DFT results

[r2SCAN and HSE06] Y5Gd11O24 (C2): elastic constant C46 = -0.1 GPa
[r²SCAN] Ba5B3O9Cl (C2221): elastic constant C44 = 21.8 GPa, elastic constant C55 = 24.6 GPa, elastic constant C66 = 18.1 GPa
[r²SCAN] WBa2O3F4 (Cc): elastic constant C11 = 98.2 GPa, elastic constant C12 = 46.0 GPa, elastic constant C13 = 50.7 GPa, elastic constant C22 = 94.7 GPa, elastic constant C23 = 48.2 GPa, elastic constant C33 = 122 GPa
[r2SCAN+rVV10 and r2SCAN] AuAsSe (Pca21): elastic constant C44 = 40.7 GPa, elastic constant C55 = 9.8 GPa, elastic constant C66 = 5.6 GPa
[r2SCAN+rVV10 and r2SCAN] Ag2GeTeS2 (Imm2): elastic constant C11 = 78.2 GPa, elastic constant C12 = 40.2 GPa, elastic constant C13 = 50.4 GPa, elastic constant C22 = 80.6 GPa, elastic constant C23 = 50.5 GPa, elastic constant C33 = 69.9 GPa
[r2SCAN+rVV10 and r2SCAN] ordered Cd0.875Zn0.125Te (F-43m): elastic constant C11 = 55.2 GPa, elastic constant C12 = 38.0 GPa, elastic constant C44 = 20.5 GPa
[r²SCAN] ZnMg2SeS2 (Cmc21): elastic constant C11 = 93.9 GPa, elastic constant C12 = 48.8 GPa, elastic constant C13 = 40.6 GPa, elastic constant C22 = 94.3 GPa, elastic constant C23 = 42.2 GPa, elastic constant C33 = 102 GPa
[r²SCAN] La4Ge3S12 (R3c): elastic constant C11 = 75.3 GPa, elastic constant C12 = 43.5 GPa, elastic constant C13 = 35.2 GPa, elastic constant C33 = 94.5 GPa, elastic constant C44 = 23.1 GPa, elastic constant C14 = 2.4 GPa